GGA-PBE predicts that rubidium orthoborate (Rb3BO3) (space group R-3c, rhombohedral) has a computed direct band gap of 1.41 eV.
GGA-PBE predicts that Hf2N2S (space group P-3m1) has a shear elastic modulus of 79.9 GPa and a modulus of elasticity of 206 GPa.